First-principles data

Compound & Symmetry & Case & Theory & Remark & Result \\
\hline
simmonsite AlF$_{6}$LiNa$_{2}$ & - & CB electrons & HSE06+SOC & - & Seebeck coefficient (1e+18 cm⁻³ doping, 900 K) -568 uV/K; Seebeck coefficient (1e+19 cm⁻³ doping, 900 K) -370 uV/K; Seebeck coefficient (1e+20 cm⁻³ doping, 900 K) -183 uV/K \\
Bi$_{2}$Ge$_{3}$S$_{6}$ & C2/m, #12 & CB electrons & HSE06+SOC & - & Seebeck coefficient (1e+18 cm⁻³ doping, 900 K) -140 uV/K; Seebeck coefficient (1e+19 cm⁻³ doping, 900 K) -239 uV/K; Seebeck coefficient (1e+20 cm⁻³ doping, 900 K) -152 uV/K; Seebeck coefficient (1e+21 cm⁻³ doping, 900 K) -88 uV/K \\
In$_{3}$O$_{7}$V & Cmcm, #63 & CB electrons & r2SCAN+SOC & - & Seebeck coefficient (1e+18 cm⁻³ doping, 900 K) -767 uV/K; Seebeck coefficient (1e+19 cm⁻³ doping, 900 K) -568 uV/K; Seebeck coefficient (1e+20 cm⁻³ doping, 900 K) -371 uV/K; Seebeck coefficient (1e+21 cm⁻³ doping, 900 K) -184 uV/K \\
stannite Cu$_{2}$HgS$_{4}$Sn & - & CB electrons & r2SCAN+SOC & The undoped crystal's own electrons and holes change the coefficient by 10 μV/K or more up to 10¹⁸ per cm³ at 300 K, up to 10¹⁹ at 600 K and up to 10¹⁹ at 900 K, and the second set's often at heavier doping and lower temperature too. Those values hang on the gap, and on giving electrons and holes the same relaxation time. r2SCAN usually makes a gap too narrow. HSE06 gives these bands a gap of 0.70 eV & Seebeck coefficient (1e+18 cm⁻³ doping, 900 K) -48 uV/K; Seebeck coefficient (1e+19 cm⁻³ doping, 900 K) -68 uV/K; Seebeck coefficient (1e+20 cm⁻³ doping, 900 K) -99 uV/K \\
HgIn4As4Se & R3m & electrons & r2SCAN+SOC & The undoped crystal's own electrons and holes change the coefficient by 10 μV/K or more up to 10¹⁸ per cm³ at 600 K and up to 10¹⁹ at 900 K, and the second set's often at heavier doping and lower temperature too. Those values hang on the gap, and on giving electrons and holes the same relaxation time. r2SCAN usually makes a gap too narrow. HSE06 gives these bands a gap of 0.21 eV & Seebeck coefficient (1e+18 cm⁻³ doping, 900 K) -82 uV/K; Seebeck coefficient (1e+19 cm⁻³ doping, 900 K) -91 uV/K \\
MoS$_{4}$W & P$\bar{3}$m1, #164 & p-type conduction & r2SCAN+SOC & The undoped crystal's own electrons and holes change the coefficient by 10 μV/K or more up to 10¹⁸ per cm³ at 900 K, and the second set's often at heavier doping and lower temperature too. Those values hang on the gap, and on giving electrons and holes the same relaxation time. r2SCAN usually makes a gap too narrow. HSE06 gives these bands a gap of 1.33 eV & Seebeck coefficient (1e+18 cm⁻³ doping, 900 K) 409 uV/K; Seebeck coefficient (1e+19 cm⁻³ doping, 900 K) 392 uV/K; Seebeck coefficient (1e+20 cm⁻³ doping, 900 K) 208 uV/K; Seebeck coefficient (1e+21 cm⁻³ doping, 900 K) 84 uV/K \\
Ca4LaO(BO3)3 & Cm & holes & HSE06+SOC & - & Seebeck coefficient (1e+18 cm⁻³ doping, 900 K) 742 uV/K; Seebeck coefficient (1e+19 cm⁻³ doping, 900 K) 544 uV/K; Seebeck coefficient (1e+20 cm⁻³ doping, 900 K) 347 uV/K; Seebeck coefficient (1e+21 cm⁻³ doping, 900 K) 157 uV/K \\
TiS5 & Cmcm & holes & HSE06+SOC & - & Seebeck coefficient (1e+18 cm⁻³ doping, 900 K) -17 uV/K; Seebeck coefficient (1e+19 cm⁻³ doping, 900 K) 6 uV/K; Seebeck coefficient (1e+20 cm⁻³ doping, 900 K) 77 uV/K \\
AlBiCu$_{2}$Se$_{4}$ & I$\bar{4}$2m, #121 & CB electrons & HSE06+SOC & - & Seebeck coefficient (1e+18 cm⁻³ doping, 900 K) 85 uV/K; Seebeck coefficient (1e+19 cm⁻³ doping, 900 K) -4 uV/K; Seebeck coefficient (1e+20 cm⁻³ doping, 900 K) -203 uV/K; Seebeck coefficient (1e+21 cm⁻³ doping, 900 K) -79 uV/K \\
beta-silver vanadium trioxide & Cm, #8 & CB electrons & r2SCAN+SOC & - & Seebeck coefficient (1e+18 cm⁻³ doping, 900 K) -819 uV/K; Seebeck coefficient (1e+19 cm⁻³ doping, 900 K) -622 uV/K; Seebeck coefficient (1e+20 cm⁻³ doping, 900 K) -424 uV/K; Seebeck coefficient (1e+21 cm⁻³ doping, 900 K) -227 uV/K \\
HgMg$_{3}$S$_{4}$ & P$\bar{4}$3m, #215 & CB electrons & HSE06+SOC & - & Seebeck coefficient (1e+18 cm⁻³ doping, 900 K) -452 uV/K; Seebeck coefficient (1e+19 cm⁻³ doping, 900 K) -259 uV/K; Seebeck coefficient (1e+20 cm⁻³ doping, 900 K) -101 uV/K \\
Bi$_{3}$SbTe$_{6}$ & R$\bar{3}$m, #166 & p-type conduction & HSE06+SOC & - & Seebeck coefficient (1e+18 cm⁻³ doping, 900 K) 11 uV/K; Seebeck coefficient (1e+19 cm⁻³ doping, 900 K) 39 uV/K; Seebeck coefficient (1e+20 cm⁻³ doping, 900 K) 168 uV/K; Seebeck coefficient (1e+21 cm⁻³ doping, 900 K) 83 uV/K \\
F$_{2}$O$_{6}$P$_{2}$Te & P$\bar{3}$, #147 & CB electrons & r2SCAN+SOC & The electrons are so heavy that they may hop rather than move in bands, which the calculation assumes & Seebeck coefficient (1e+18 cm⁻³ doping, 900 K) -796 uV/K; Seebeck coefficient (1e+19 cm⁻³ doping, 900 K) -598 uV/K; Seebeck coefficient (1e+20 cm⁻³ doping, 900 K) -399 uV/K; Seebeck coefficient (1e+21 cm⁻³ doping, 900 K) -196 uV/K \\
Sr4As2O & I4/mmm & electrons & r2SCAN+SOC & - & Seebeck coefficient (1e+18 cm⁻³ doping, 900 K) -508 uV/K; Seebeck coefficient (1e+19 cm⁻³ doping, 900 K) -312 uV/K; Seebeck coefficient (1e+20 cm⁻³ doping, 900 K) -140 uV/K \\
B$_{6}$Ba$_{2}$CdO$_{12}$ & R$\bar{3}$, #148 & p-type conduction & r2SCAN+SOC & - & Seebeck coefficient (1e+18 cm⁻³ doping, 900 K) 811 uV/K; Seebeck coefficient (1e+19 cm⁻³ doping, 900 K) 613 uV/K; Seebeck coefficient (1e+20 cm⁻³ doping, 900 K) 414 uV/K; Seebeck coefficient (1e+21 cm⁻³ doping, 900 K) 215 uV/K \\
half-Heusler IrSbTi & - & p-type conduction & HSE06+SOC & - & Seebeck coefficient (1e+18 cm⁻³ doping, 900 K) 748 uV/K; Seebeck coefficient (1e+19 cm⁻³ doping, 900 K) 551 uV/K; Seebeck coefficient (1e+20 cm⁻³ doping, 900 K) 356 uV/K; Seebeck coefficient (1e+21 cm⁻³ doping, 900 K) 186 uV/K \\